First-principles data

In2Au3Si (Cmcm) by r2SCAN -> electrons per atom (filled shells, Au 5d) 9.6, band centre from the Fermi level (filled shells, Au 5d) -5.37 eV, electrons per atom (filled shells, In 5s) 1.4, band centre from the Fermi level (filled shells, In 5s) -5.47 eV, electrons per atom (filled shells, In 5p) 2.0, band centre from the Fermi level (filled shells, In 5p) -3.80 eV
In2Zr5Ge2 (Cmce) by r2SCAN -> electrons per atom (filled shells, Ge 4s) 1.3, band centre from the Fermi level (filled shells, Ge 4s) -9.13 eV, electrons per atom (filled shells, Ge 4p) 3.0, band centre from the Fermi level (filled shells, Ge 4p) -3.07 eV
InCu2S3 (Cc) by r2SCAN -> electrons per atom (filled shells, Cu 3d) 9.6, band centre from the Fermi level (filled shells, Cu 3d) -2.20 eV, electrons per atom (filled shells, In 5s) 1.0, band centre from the Fermi level (filled shells, In 5s) -6.86 eV, electrons per atom (filled shells, In 5p) 1.5, electrons per atom (filled shells, S 3p) 4.8
GaPd3Sc (Cmcm) by r2SCAN -> electrons per atom (filled shells, Sc 3d) 1.7, band centre from the Fermi level (filled shells, Sc 3d) -2.90 eV, electrons per atom (filled shells, Pd 4d) 9.3, band centre from the Fermi level (filled shells, Pd 4d) -3.21 eV, electrons per atom (filled shells, Ga 4s) 1.2, band centre from the Fermi level (filled shells, Ga 4s) -6.98 eV
barium zinc tungstate (Ba2ZnWO6) (Fm-3m) by r2SCAN -> electrons per atom (filled shells, Ba 5p) 5.9, band centre from the valence band top (filled shells, Ba 5p) -10.26 eV, electrons per atom (filled shells, Zn 3d) 10, band centre from the valence band top (filled shells, Zn 3d) -4.24 eV, electrons per atom (filled shells, W 5d) 3.1, band centre from the valence band top (filled shells, W 5d) -3.94 eV
Sn2NiLa5 (Pbam) by r2SCAN -> electrons per atom (filled shells, La 5d) 2.2, band centre from the Fermi level (filled shells, La 5d) -1.41 eV, electrons per atom (filled shells, La 4f) 0.1, band centre from the Fermi level (filled shells, La 4f) -1.18 eV, electrons per atom (filled shells, Ni 3d) 8.8, band centre from the Fermi level (filled shells, Ni 3d) -2.07 eV
PbIrCsH6 (P3m1) by r2SCAN -> electrons per atom (filled shells, Cs 5p) 6.0, band centre from the valence band top (filled shells, Cs 5p) -7.94 eV, electrons per atom (filled shells, Ir 5d) 8.0, band centre from the valence band top (filled shells, Ir 5d) -2.11 eV, electrons per atom (filled shells, Pb 6s) 1.9, band centre from the valence band top (filled shells, Pb 6s) -6.61 eV
Ba2CuO4 (I4/mmm) by r2SCAN -> electrons per atom (filled shells, Ba 5p) 5.9, band centre from the Fermi level (filled shells, Ba 5p) -10.38 eV, electrons per atom (filled shells, Cu 3d) 8.9, band centre from the Fermi level (filled shells, Cu 3d) -3.57 eV, electrons per atom (filled shells, O 2p) 5.1, band centre from the Fermi level (filled shells, O 2p) -1.71 eV
Nb2Br8Cl (P-1) by r2SCAN+rVV10 -> electrons per atom (filled shells, Nb 4d) 3.7, electrons per atom (filled shells, Br 4p) 5.2, band centre from the valence band top (filled shells, Br 4p) -3.09 eV, electrons per atom (filled shells, Cl 3p) 5.3, band centre from the valence band top (filled shells, Cl 3p) -4.45 eV
EuZrB2O6 (R-3) by r2SCAN -> electrons per atom (filled shells, Eu 5d) 0.7, band centre from the valence band top (filled shells, Eu 5d) -7.09 eV, electrons per atom (filled shells, Eu 4f) 7.0, band centre from the valence band top (filled shells, Eu 4f) -0.07 eV, electrons per atom (filled shells, Zr 4d) 1.7, band centre from the valence band top (filled shells, Zr 4d) -7.83 eV
Ir4HfSc3 (I4/mmm) by r2SCAN -> electrons per atom (filled shells, Sc 3d) 1.8, band centre from the Fermi level (filled shells, Sc 3d) -3.28 eV, electrons per atom (filled shells, Hf 5d) 3.0, band centre from the Fermi level (filled shells, Hf 5d) -3.73 eV, electrons per atom (filled shells, Ir 5d) 8.1, band centre from the Fermi level (filled shells, Ir 5d) -3.39 eV
Bi5TiY3 (P63/mcm) by r2SCAN+rVV10 -> electrons per atom (filled shells, Y 4d) 2.1, electrons per atom (filled shells, Ti 3d) 2.9, band centre from the Fermi level (filled shells, Ti 3d) -1.77 eV, electrons per atom (filled shells, Bi 6s) 1.7, band centre from the Fermi level (filled shells, Bi 6s) -11.18 eV, electrons per atom (filled shells, Bi 6p) 3.6
DyNi(SO4)(OH)3 (Pnma) by r2SCAN+U -> electrons per atom (filled shells, Dy 5d) 1.1, band centre from the valence band top (filled shells, Dy 5d) -4.04 eV, electrons per atom (filled shells, Ni 3d) 8.2, band centre from the valence band top (filled shells, Ni 3d) -2.23 eV, electrons per atom (filled shells, H 1s) 0.3, band centre from the valence band top (filled shells, H 1s) -6.13 eV
Y3RhPt2Ga2Sn (Amm2) by r2SCAN -> electrons per atom (filled shells, Y 4d) 2.1, band centre from the Fermi level (filled shells, Y 4d) -2.71 eV, electrons per atom (filled shells, Rh 4d) 8.4, band centre from the Fermi level (filled shells, Rh 4d) -2.44 eV, electrons per atom (filled shells, Pt 5d) 9.0, band centre from the Fermi level (filled shells, Pt 5d) -3.57 eV
ScBa3Sb3 (P21/c) by r2SCAN+rVV10 -> electrons per atom (filled shells, Sb 5p) 4.7, band centre from the valence band top (filled shells, Sb 5p) -0.95 eV
IrScGe2 (Immm) by r2SCAN -> electrons per atom (filled shells, Ge 4p) 2.9, band centre from the Fermi level (filled shells, Ge 4p) -3.81 eV
thorium digermanide (ThGe2) (Cmcm) by r2SCAN -> electrons per atom (filled shells, Ge 4p) 2.6, band centre from the Fermi level (filled shells, Ge 4p) -2.51 eV
RhCaSr3 (C2221) by r2SCAN+rVV10 -> electrons per atom (filled shells, Rh 4d) 9.2, band centre from the Fermi level (filled shells, Rh 4d) -1.75 eV
FeNb2S4 (P-3m1) by r2SCAN+rVV10 -> electrons per atom (filled shells, Fe 3d) 6.6, band centre from the Fermi level (filled shells, Fe 3d) -3.02 eV, electrons per atom (filled shells, Nb 4d) 4.2, band centre from the Fermi level (filled shells, Nb 4d) -3.18 eV, electrons per atom (filled shells, S 3p) 4.5, band centre from the Fermi level (filled shells, S 3p) -4.23 eV
Ga3CoNd8 (P63mc) by r2SCAN -> electrons per atom (filled shells, Nd 5d) 2.2, band centre from the Fermi level (filled shells, Nd 5d) -1.54 eV, electrons per atom (filled shells, Co 3d) 7.8, band centre from the Fermi level (filled shells, Co 3d) -1.92 eV, electrons per atom (filled shells, Ga 4s) 1.2, band centre from the Fermi level (filled shells, Ga 4s) -6.10 eV
CrMgSi2O6 (Pbca) by r2SCAN+U -> electrons per atom (filled shells, Cr 3d) 4.4, band centre from the valence band top (filled shells, Cr 3d) -1.57 eV, electrons per atom (filled shells, Si 3p) 0.9, band centre from the valence band top (filled shells, Si 3p) -7.17 eV, electrons per atom (filled shells, O 2p) 5.2, band centre from the valence band top (filled shells, O 2p) -5.41 eV
K4Pa3UN8 (R-3m) by r2SCAN -> electrons per atom (filled shells, K 3p) 6.0, band centre from the valence band top (filled shells, K 3p) -15.05 eV, electrons per atom (filled shells, Pa 6d) 1.9, band centre from the valence band top (filled shells, Pa 6d) -3.30 eV, electrons per atom (filled shells, Pa 5f) 1.5, band centre from the valence band top (filled shells, Pa 5f) -2.12 eV
Sr2P2TeO9 (P-1) by r2SCAN -> electrons per atom (filled shells, P 3p) 1.1, band centre from the valence band top (filled shells, P 3p) -4.82 eV, electrons per atom (filled shells, Te 5s) 1.5, band centre from the valence band top (filled shells, Te 5s) -8.46 eV, electrons per atom (filled shells, Te 5p) 1.8, band centre from the valence band top (filled shells, Te 5p) -4.83 eV
Rh5Sc3Si2 (P4/mbm) by r2SCAN -> electrons per atom (filled shells, Sc 3d) 1.7, band centre from the Fermi level (filled shells, Sc 3d) -2.43 eV, electrons per atom (filled shells, Rh 4d) 8.4, band centre from the Fermi level (filled shells, Rh 4d) -3.07 eV, electrons per atom (filled shells, Si 3p) 2.7, band centre from the Fermi level (filled shells, Si 3p) -4.67 eV
TiSeS (P2/m) by r2SCAN+rVV10 -> electrons per atom (filled shells, Ti 3d) 2.6, band centre from the Fermi level (filled shells, Ti 3d) -3.19 eV, electrons per atom (filled shells, Se 4p) 4.4, band centre from the Fermi level (filled shells, Se 4p) -2.87 eV, electrons per atom (filled shells, S 3p) 4.6, band centre from the Fermi level (filled shells, S 3p) -3.26 eV
C4H16Mn2N2O14P2 (P21/c) by r2SCAN+U+rVV10 -> electrons per atom (filled shells, N 2p) 3.9, band centre from the valence band top (filled shells, N 2p) -8.27 eV, electrons per atom (filled shells, H 1s) 0.5, band centre from the valence band top (filled shells, H 1s) -7.63 eV, electrons per atom (filled shells, Mn 3d) 5.2, band centre from the valence band top (filled shells, Mn 3d) -1.88 eV
ZrSc2La (Pmmm) by r2SCAN -> electrons per atom (filled shells, Zr 4d) 3.2, band centre from the Fermi level (filled shells, Zr 4d) -1.01 eV
Ti2AgTe4 (P-1) by r2SCAN+rVV10 -> electrons per atom (filled shells, Te 5p) 4.5, band centre from the Fermi level (filled shells, Te 5p) -3.02 eV
Pd6SnSbTe (I4mm) by r2SCAN -> electrons per atom (filled shells, Te 5p) 4.0, band centre from the Fermi level (filled shells, Te 5p) -4.24 eV
Cu5Ba10O17 (P-1) by r2SCAN -> electrons per atom (filled shells, Ba 5p) 5.8, band centre from the Fermi level (filled shells, Ba 5p) -11.43 eV, electrons per atom (filled shells, Cu 3d) 9.1, band centre from the Fermi level (filled shells, Cu 3d) -3.24 eV, electrons per atom (filled shells, O 2p) 5.2, band centre from the Fermi level (filled shells, O 2p) -2.33 eV
C7H13BCl3NTi (P21) by r2SCAN+rVV10 -> electrons per atom (filled shells, N 2p) 3.4, band centre from the valence band top (filled shells, N 2p) -5.62 eV, electrons per atom (filled shells, H 1s) 0.7, band centre from the valence band top (filled shells, H 1s) -5.03 eV, electrons per atom (filled shells, Ti 3d) 2.3, band centre from the valence band top (filled shells, Ti 3d) -2.69 eV
Co8ZrMg3 (P3m1) by r2SCAN -> electrons per atom (filled shells, Zr 4d) 3.4, band centre from the Fermi level (filled shells, Zr 4d) -2.55 eV, electrons per atom (filled shells, Co 3d) 7.8, band centre from the Fermi level (filled shells, Co 3d) -2.70 eV